Computed values

- BiSbTe<sub>4</sub> (P-6m2): PBE+D3(BJ) atomic volume 30.8 A^3/atom
- magnesium chloride MgCl<sub>2</sub> (Ibam): PBE+D3(BJ) calculated direct gap E<sub>g</sub>,dir 4.992 eV; vs measured: MgCl2 (R-3m): band gap 9.2 eV
- GeSi<sub>3</sub>O<sub>8</sub> (P3), at a pressure of 1.5 GPa: GLLB-SC hole effective mass (harmonic mean over directions) 2.534 mₑ
- GeSiO<sub>4</sub> (P2), ε_[001] = -1.5%, uniaxial: DFT-PBEsol atomic volume 13.0 A^3/atom
- InGaSb2 (P3m1): DFT-r2SCAN atomic volume 31.8 A^3/atom
- copper sulfide CuS<sub>2</sub> (Pnnm): PBE+D3(BJ) calculated bandgap 0.00 eV; vs measured: CuS2 (pyrite, Pa-3): band gap 0 eV (a metal, no gap)
- indium gallium aluminum arsenide In<sub>2</sub>GaAlAs<sub>4</sub> (P3m1): DFT-PBE ρ 4.889 g/cm³, mean NN distance 2.552 Å, lattice parameter a 4.205 Å, c 13.89 Å, average nearest-neighbor distance at the 4-coordinate As site 2.586 Å
- Ru2N (I41/amd): rev-vdW-DF2 (remark: doubtful: it includes the strain energy of another functional's geometry) formation energy per atom 0.40 eV atom⁻¹
- In<sub>2</sub>Ge<sub>2</sub>O<sub>5</sub> (P-3m1): r2SCAN+rVV10 calculated direct gap E<sub>g</sub>,dir 0.640 eV
- zirconium titanium molybdenum nitride Zr<sub>2</sub>TiMoN<sub>4</sub> (I-4m2): DFT-r2SCAN formation energy per atom -1.48 eV atom⁻¹
- magnesium copper oxide Mg<sub>2</sub>Cu<sub>3</sub>O<sub>5</sub> (I-4m2): DFT-PBE DOS within ~0.2 eV of E<sub>F</sub> 0.847 states/eV per atom, max. atomic spin moment m<sub>s</sub> 0.000 μ_B
- SnHfSi<sub>2</sub>O<sub>8</sub> (Imm2), using the SnGeSi<sub>2</sub>O<sub>8</sub> cell parameters: DFT-r2SCAN hole effective mass (harmonic mean over directions) 1.508 mₑ
- cobalt nickel silicide CoNiSi<sub>2</sub> (Pmn2<sub>1</sub>): DFT-PBE atomic volume 12.0 A^3/atom
- strontium nickel tantalum oxide SrNi<sub>2</sub>Ta<sub>2</sub>O<sub>7</sub> (I4/mmm): PBE+U max. atomic spin moment m<sub>s</sub> 0.970 μ_B
- palladium tantalum niobium sulfide PdTaNbS<sub>6</sub>, freestanding sheet, uniaxially strained by +6% along a shortest lattice vector: DFT-PBE lateral strain ε<sub>lat</sub> (in-plane) -0.809 %
- SnSiO<sub>4</sub> (P6<sub>3</sub>mc): DFT-PBEsol (remark: doubtful) formation energy per atom -2.04 eV atom⁻¹